First-principles data

| Compound | Space group | Case | Functional | Remark | Result |
|---|---|---|---|---|---|
| VN | P-6m2 | Os migration by the vacancy mechanism, on N's site, paired with a vacancy of N | PBEsol on r2SCAN geometries | not checked against measurements; the host rearranges differently round the pair and the lone vacancy | vacancy–solute binding energy, positive for attraction 1.99 eV |
| oxygen interstitial close to the amorphous HfO<sub>2</sub>/amorphous InGa<sub>3</sub>Zn<sub>2</sub>O<sub>8</sub> interface | - | 0.1 Å into the amorphous HfO2 from interface 2, bonded to 1 Hf + 2 O at charge +2, bonded to 2 Hf + 1 In at charge -2 | TASK | one site in one model; the same calculation in HSE06 missed its lab check | effective correlation energy U_eff at charge state +1 0.37 eV; effective correlation energy U_eff at charge state 0 1.55 eV |
| the aqueous cleavage of the Si-H bond of Si-H at a corner of a ten-atom cage cut from silicon and capped with H, as on a (111) face (a cluster model of silicon) by water (helped by NH3) | - | 3 further explicit waters, etchant at 1 mol/L, associative path | LC-ωPBE-D3(BJ)/SMD//B3LYP-D4 | this method missed its lab check | Gibbs free energy of the reactant complex relative to the separated reactants at 25 °C 26.9 kJ mol⁻¹; G(TS1) − G(separated reactants) for Si–O bond formation with H transfer at 25 °C 84.9 kJ mol⁻¹; ΔG for forming the first intermediate, an adduct, from the separate reactants at 25 °C 77.1 kJ mol⁻¹; Gibbs energy at 25 °C of the second transition state, where the silicon–hydrogen bond breaks, referenced to infinitely separated reactants 115.2 kJ mol⁻¹; ΔG of the second intermediate vs. separated reactants (bond broken, new group bound to the center, 25 °C) 97.2 kJ mol⁻¹; relative Gibbs energy of the post-reaction complex (25 °C, separated reactants as zero) -19.1 kJ mol⁻¹ |
| gas-phase dissociative electron attachment e⁻ + B(iPr)3 → B(iPr)2⁻ + iPr | - | - | PBE0-D3(BJ)//ωB97X-D3(BJ) | not checked against measurements | thermochemical reaction threshold ΔE(0 K) 3.79 eV |
| amorphous In-Zn oxide (In:Zn = 2:1) | - | O atom (bonded to 3 In and 1 Zn; 3.29 Å from the defect) at an O vacancy holding one H (charge +1; as H on metal; the missing O was bonded to 4 In; nearest metals In at 1.9 Å, In at 2.4 Å, In at 2.4 Å, In at 2.8 Å and Zn at 3.5 Å) | LAK on r2SCAN geometries | such values missed their lab check; a learned potential made the glass | nuclear quadrupole coupling constant C_Q of ¹⁷O 1.60 MHz |
| aqueous scission of the silicon–germanium bond in Si(GeH<sub>3</sub>)<sub>3</sub>-GeH<sub>3</sub> (a molecular model for SiGe) by HF in the presence of H<sub>3</sub>O⁺ | - | 3 further explicit waters, etchant at 1 mol/L, its parts already together, direct path with no adduct | r2SCAN-D4/SMD//B3LYP-D4 | this method missed its lab check; ωB97M-V's barriers for Ge and SiGe are far above those from measured etch rates | Gibbs free energy barrier at 25 °C (largest rise from the reactants or any preceding minimum) 150.8 kJ mol⁻¹; log10 of the pseudo-first-order Eyring rate constant per bond in s⁻¹ at 25 °C and 1 mol/L preassociated etchant -13.6 |
| TaC | Fm-3m | substitutional Sc on the Ta site (ScTa), rich limits set by the pure elements or spontaneous vacancies, ignoring other compounds | PBEsol on r2SCAN geometries | not checked against measurements | defect formation energy of dissolved Sc, Ta-rich chemical potentials, bulk Sc reference -1.91 eV; defect formation energy of dissolved Sc, C-rich chemical potentials, bulk Sc reference -2.34 eV |
| monoclinic HfO<sub>2</sub>(-111) fluorinated to 18.3 F atoms/nm² | - | surface Hf atom (bonded to 4 F and O, and to 2 N of the adsorbate; 0.1 Å below the adsorbate-free surface's top heavy atom) beside intact adsorbed SiH(NMe2)3, coverage 0.76 per nm² | r2SCAN ΔSCF on r2SCAN+rVV10 geometries | its lab check passed, but had no case like this; the surface is metastable, as it has a lower form; a bond of the surface opens; less sure for a transition metal in a compound | binding energy offset of the hafnium 4f7/2 photoemission peak from the substrate's own peak 1.08 eV; Hf 4f7/2 XPS shift due to initial-state effects, measured from the substrate's own peak 0.73 eV; relaxation contribution to the Hf 4f7/2 chemical shift with respect to the substrate peak 0.35 eV |
| Al2O3 on GaN(0001) | - | added F atom (bonded to 2 Ga at 2.06 to 2.16 Å with an angle of 121°; 1.3 Å into the GaN from the interface at the Ga face (0001) of GaN) at an N vacancy with added F (charge +2; 1.3 Å into the GaN from the interface at the Ga face (0001) of GaN) in a stack | PBEsol ΔSCF on HSE06 geometries | atoms' shifts narrowly missed their lab check; one small model of the interface; the glass has partly ordered | F 1s core-level energy below the GaN valence band maximum, with one-point calibration to experiment 685.78 eV |
| Ti5Si3 | P63/mcm | Mg migration by the vacancy mechanism, on Ti's site, paired with a vacancy of Ti | optB86b-vdW on r2SCAN geometries | not checked against measurements; a structure wasn't relaxed in its final electronic state | vacancy–solute binding energy, positive for attraction 0.19 eV |
| pristine Ir(111) | - | N atom (bonded to O and Co) of intact adsorbed Co(CO)3(NO), coverage 0.98 per nm² | RPBE ΔSCF on r2SCAN+rVV10 geometries | not checked against measurements; at best metastable, as a reacted form is lower | N 1s BE shift (adsorbate-free surface WF added, ref. N bound to O and Co in Co(CO)<sub>3</sub>(NO) gas) -2.60 eV |
| 4H-SiC | P63mc | Si on C's site next to interstitial F, 4H polytype, charge 0, spin 1/2, on the hexagonal site of C, about Cs symmetry, nucleus: Si with 3 C at 1.87 to 1.88 Å and 1 Si at 2.18 Å, 2.18 Å from the atom with the most spin, mean of 2 alike | HSE | this charge is never the stable one; the isotropic part lacks core polarization | eigenvalue of A(²⁹Si) closest to zero -1.21 MHz; ²⁹Si A-tensor principal component of second-largest magnitude -1.74 MHz; ²⁹Si A-tensor eigenvalue of greatest magnitude -10.4 MHz |
| amorphous Ga-Zn-O with Ga:Zn = 5:1 | - | O atom (bonded to 3 Ga; 2.72 Å from the defect) at an O vacancy holding one H (charge +1; as H on metal; the missing O was bonded to 2 Ga and 1 Zn; nearest metals Ga at 1.6 Å, Zn at 2.3 Å, Ga at 2.8 Å, Ga at 2.8 Å and Ga at 3.2 Å) | r²SCAN | such values missed their lab check; a learned potential made the glass | nuclear quadrupole coupling constant C_Q of ¹⁷O 6.31 MHz; electric field gradient asymmetry parameter 0.41 |
| shorted metal-ferroelectric-metal structure of Pca2_1 Hf<sub>0.5</sub>Zr<sub>0.5</sub>O<sub>2</sub>(001) with Ti-terminated TiN(111) as top and bottom electrodes | - | 8 cation planes thick, ordered alloy, rock-salt TiN strained to fit the film, single domain, polarization counted from cubic fluorite, with Ga in place of all the outermost cations and 1/2 O removed for each outermost cation at its top interface, polarized away from the top interface | PBEsol on r2SCAN+rVV10 geometries | not checked against measurements; an interface reacted; the film became distorted at an interface | E<sub>⊥</sub> in the film (normal to the film plane, negative if opposing P) -9.5 MV/cm |
| interstitial H in amorphous In-Ga-Zn oxide (In:Ga:Zn = 1:3:6) | - | 154-atom sample no. 7 | HISS + transition-state theory with r2SCAN prefactors | a learned potential made the glass; the activation energy is too high, to judge by measurements | log10(D [cm²/s]) (q = +1, T = 100 °C) -16.9; log10(D [cm²/s]) (q = +1, T = 200 °C) -13.6; log10(D [cm²/s]) (q = +1, T = 300 °C) -11.4; log10(D [cm²/s]) (q = +1, T = 400 °C) -9.9 |
| shorted capacitor of wurtzite Al0.67Sc0.33N (0001) on Mo(110) and under Ti-ended TiN(111) | - | 8 cation planes thick, ordered alloy with zigzag chains of the rarer cation, bcc Mo and rock-salt TiN strained to fit the film, abrupt single-domain model, at the bottom electrode | TASK on r2SCAN+rVV10 geometries | the same calculation in r2SCAN+rVV10 missed its lab check; the top electrode is strained by up to 5.6%; includes any change in the interface's bonding | change in electron Schottky barrier height on polarization reversal (P away from minus toward the electrode) -0.35 eV |
| initially bare tetragonal SrTiO3(001), TiO2-ended, after replacing 9.9 O per nm² by S | - | 1.21 nm² cell | r2SCAN+rVV10 | a rebuilt layer, which a real surface needn't reach | mean Bader charge (added S bonded to 3 Sr and 2 Ti, with at least one of those over 0.6 Å above it) -1.26 e; mean S-Sr bond length (added S bonded to 3 Sr and 2 Ti, with at least one of those over 0.6 Å above it) 3.022 Å; mean S-Ti bond length (added S bonded to 3 Sr and 2 Ti, with at least one of those over 0.6 Å above it) 2.515 Å |
| atomic Cl adsorbed on Co/Si-terminated CoSi(100) precovered with 2.6 acac per nm² | - | 1.56 nm² cell, acac: acetylacetonate | optB88-vdW//rev-vdW-DF2 | the same calculation in rev-vdW-DF2 missed its lab check on clean surfaces; the clean surface's cell may differ in width | adsorption energy difference from the bare surface (positive if weaker) 0.10 eV |
| molybdenite (MoS<sub>2</sub>) | P6<sub>3</sub>/mmc | substitutional B on the Mo site (BMo), in the growth that favours it most, with chemical potentials relative to the elements of -0.75 eV for B and -2.38 eV for Mo | r2SCAN+rVV10 with HSE06 band edges | not checked against measurements | defect formation energy ΔH<sub>D</sub>,q (q = 0, E<sub>F</sub> = E<sub>V</sub>) 3.74 eV |
| polar o-phase (Pca21) Hf<sub>0.5</sub>Zr<sub>0.5</sub>O<sub>2</sub> (011) film with 8 layers of metal ions and vacuum on both sides | - | polar axis c, Hf and Zr in alternate planes, with 2 × (OH⁻ added on the positive face and H⁺ added on the negative face) per 37 Å² cell | r2SCAN on r2SCAN+rVV10 geometries | not checked against measurements; includes the effect of the field from its faces' net charge; the bare film is only metastable; it may have no barrier to the lower form; only metastable | adsorption energy ΔE<sub>ads</sub> of H<sub>2</sub>O on the bare slab, normalized per pair of surface charges added (negative if stabilizing) -1.683 eV |
| Mo(110), with half a layer of O in threefold hollows (2×1) | - | band of the in-plane vibration of H bonded to three Mo (the lower in wavenumber of 2 such; one mode per cell) at the reacting site after the step NH3 → NH2* + H* (NH3 dissociates at a bond to H), 1.1 nm² cell | r2SCAN+rVV10 | not checked against measurements; the product may have lower forms | IR intensity per cell from the dynamic dipole normal to the surface 0.2 km/mol |
| Al<sub>2</sub>O<sub>3</sub>(0001) (α phase, hydroxylated, terminal OH: 5.1 nm⁻², bridging OH: 5.1 nm⁻²) | - | N atom (in C6H8N, which has no bond to the surface; bonded to 3 H and C; donating 3 H bonds to O) of reacted aniline (turned into C6H8N (with H from the slab, with no bond to the surface)), coverage 0.73 per nm² | PBEsol ΔSCF on r2SCAN+rVV10 geometries | other products may be lower | N 1s core-level binding energy (CLBE, from the surface's pre-adsorption vacuum level, aligned to one measured peak) 406.69 eV |
| aqueous cleavage of the Si-O bond of Si(CH3)2-O in the ring Si(CH3)2O(SiH2O)3 (a cluster model of a low-k organosilicate) by F⁻ | - | 3 further explicit waters, etchant at 1 mol/L, associative path | LC-ωPBE-D3(BJ)/SMD//B3LYP-D4 | this method missed its lab check | Gibbs free energy barrier at 25 °C (largest rise from the reactants or any preceding minimum) 90.0 kJ mol⁻¹; log10(k<sub>Eyring</sub>/s⁻¹) per bond at 25 °C with 1 mol/L etchant -3.0 |
| hydroxylated cubic bixbyite In<sub>2</sub>O<sub>3</sub>(111) (3.4 bridging OH/nm²) | - | N atom (in C8H25HfN4; bonded to 2 C and Hf, and to In of the surface) of reacted Hf(NMe2)4 (turned into C8H25HfN4 (with H from the slab, on In and O)), coverage 0.56 per nm² | HSE06 ΔSCF on r2SCAN+rVV10 geometries | its lab check passed, but had no case like this; other products may be lower | N 1s core-level binding energy (CLBE, from the surface's pre-adsorption vacuum level, aligned to one measured peak) 402.14 eV |
| F_O in amorphous In-Ga-Zn-O (In:Ga:Zn = 10:1:1) | - | - | r²SCAN | a learned potential made the glass; not checked against measurements; the sites that gave a value needn't be typical; some of the neutral vacancies are shallow in r2SCAN, and may ionise in a larger cell | standard deviation over sites of the Fermi level, counted upwards from the conduction band minimum, at which the ion takes two electrons and parts into a neutral O vacancy and a distant ion (charge +1) 0.24 eV |
| Si<sub>3</sub>N<sub>4</sub> on polar-face Al<sub>0.25</sub>Ga<sub>0.75</sub>N | - | Ga atom (bonded to 3 N at 1.89 Å; 4.4 Å from the defect's centre; 1.0 Å into the Al0.25Ga0.75N from the interface at the metal face (0001) of Al0.25Ga0.75N) at interstitial H (charge +1; 1.8 Å into the amorphous Si3N4 from the interface at the metal face (0001) of Al0.25Ga0.75N) in a stack | r2SCAN ΔSCF on HSE06 geometries | atoms' shifts narrowly missed their lab check; one small model of the interface; includes a wider rearrangement of the stack; a bond of the stack has broken | defect-induced shift in the Ga 2p binding energy of the same atom 1.19 eV |
| MgO | Fm-3m | Pt on Mg's site, charge -1, spin 1/2, about D4h symmetry, nucleus: Mg with 6 O at 1.89 to 2.14 Å, 4.34 Å from the atom with the most spin, mean of 2 alike | DD-PBE0 on HSE06 geometries | - | magnesium-25 quadrupole coupling constant eQV_zz/h -15.3 MHz; ∫(ρ↑ − ρ↓) dV over the atom's Voronoi cell -0.001 electrons |
| monoclinic ZrO<sub>2</sub> | P2<sub>1</sub>/c | F-Si pair (FO–SiZr), charge 0, spin 1/2, on the O site with 4 Zr at a mean 2.21 Å, about C1 symmetry, nucleus: Si with 3 O at 1.66 to 1.68 Å, part of the defect and with the most spin | DD-PBE0 on HSE06 geometries | this charge is never the stable one; the isotropic part lacks core polarization | ²⁹Si a<sub>iso</sub> -1570 MHz; silicon-29 dipolar hyperfine coupling constant (A∥ − A<sub>iso</sub>)/2 -60.7 MHz |
| diamond (111) (H-terminated apart from the reacting site) | - | reaction SiH2(g) → SiH2* (addition to dangling bonds; the Si atom bridges the two sites) at two neighbouring top atoms (bare C and bare C), 0.88 nm² cell | ωB97M-V//r2SCAN+rVV10 | not checked against measurements; a structure isn't fully relaxed; its electronic state is in doubt; one of the step's bonds has already formed | adsorption energy before reaction (negative if bound) -2.71 eV |
| F-terminated Ge(110) (one F per surface Ge atom) | - | etch step (*Ge)(*GeF)GeF2 + H2O(g) → (*Ge)GeF2(OH) + *GeHF (H2O breaking the Ge-Ge chain bond; once the site has reacted with 1 F2), 1.36 nm² cell | r2SCAN+rVV10 | not checked against measurements | reactant adsorption energy (negative if bound) -0.79 eV; energy change on forming the product from the separated reactants -0.56 eV |
| ZrF<sub>4</sub>(100) in the β phase | - | reaction Zr* + 4 F* + 2 CH3COOH(g) → Zr vacancy + ZrF2(CH3COO)2(g) + 2 HF(g) at a top Zr atom (originally bonded to 6 F), 1.54 nm² cell | HSE06-D3(BJ)//r2SCAN+rVV10 | r2SCAN+rVV10 missed its lab check on which materials etch | overall reaction energy per removed atom 3.31 eV |
| rearranged amorphous SiO<sub>2</sub> with free OH, then modified by adding 5.5 HF per nm² | - | recoil ejection of HF from the surface, kick along the outward normal to the group HF as a whole, which has no covalent bonds to the surface and whose F lies 2.78 Å below the highest atom, 1.45 nm² cell at 0 K, one trajectory after a recoil of 1.144 eV | r2SCAN molecular dynamics | may be off, as the trajectory didn't conserve energy well; a learned potential made the glass | vertical displacement of HF at 16.3 fs 0.530 Å; vertical displacement of HF at 32.8 fs 1.04 Å; vertical displacement of HF at 49.3 fs 1.52 Å; vertical displacement of HF at 68.8 fs 2.04 Å; vertical displacement of HF at 88.3 fs 2.52 Å; vertical displacement of HF at 109.3 fs 3.00 Å |